DFT results

In_{Ti} in TiSnS2Se2 (space group Imm2) (1 out of 6) was studied in r2SCAN, where its substitution energy equals 2.81 eV.
F_{O} (site 1 of 3) in keatite (silicon(IV) oxide) (1 out of 24) was studied in PBEsol, where its substitution energy equals 2.62 eV.
Ti_{Nb} in Ba2FeNbO6 (barium ferroniobate) (space group P4/mmm) (1 out of 4) was studied in PBEsol (remark: not the ground state; doubtful), where its substitution energy equals -0.42 eV.
Sc_{Ti} in TiGa6 intermetallic (space group P6_3/mmc) (1 out of 6) was studied in HSE06, where its substitution energy equals -0.43 eV.
Bi_{Nb} in Sc3NbO (scandium niobium oxide) (space group R-3m) (1 out of 7) was studied in PBEsol, where its substitution energy equals -2.81 eV.
Mn substituting for Ta in TaTe4 (space group C2/c) (1 in 6) was studied in PET-OMat-S (machine-learned potential), where its substitution energy equals 1.45 eV.
Li substituting for Nb in NbIr (space group P4/mmm) (1 in 16) was studied in r2SCAN, where its substitution energy equals 1.09 eV.
Ta_{Ga} in wurtzite gallium monophosphide (1 out of 18) was studied in PBEsol, where its substitution energy equals 2.31 eV.
As substituting for N (site 2 of 2) in Zn3N2 (space group Ia-3) (1 in 16) was studied in r²SCAN+D3(BJ)-ATM, where its substitution energy equals 1.11 eV.
Ca_{K} in tetragonal perovskite potassium metaniobate (1 out of 8) was studied in LDA (remark: doubtful: it includes the strain energy of another functional's geometry), where its substitution energy equals -2.40 eV.
Within vdW-DF-cx, Bi substituting for V in Zn3V2O8 (space group Cmce) (1 in 4) (remark: doubtful: it includes the strain energy of another functional's geometry) is found to have a substitution energy of 7.43 eV.
Within r2SCAN, Mn_{Ti} in TiSi2 (titanium disilicide) (space group P3_212) (1 out of 9) is found to have a substitution energy of 1.28 eV.
Zn_{In} (site 1 of 3) in Ag3In2GaSe6 (silver indium gallium selenide) (space group C2) (1 out of 4) was studied in HSE06 (remark: doubtful: it includes the strain energy of another functional's geometry), where its substitution energy equals 0.96 eV.
Au_{Hg} in Hg3AsS4Br (space group P6_3mc) (1 out of 12) was studied in HSE06 (remark: doubtful: it includes the strain energy of another functional's geometry), where its substitution energy equals 1.67 eV.
Within r²SCAN+D3(BJ), As_{S} in Zn3SSe2 (space group Cc) (1 out of 6) (remark: doubtful: it includes the strain energy of another functional's geometry) is found to have a substitution energy of 2.75 eV.
Co substituting for Al in RbAlC2O6 (space group R-3) (1 in 4) was studied in r²SCAN+rVV10, where its substitution energy equals 5.91 eV.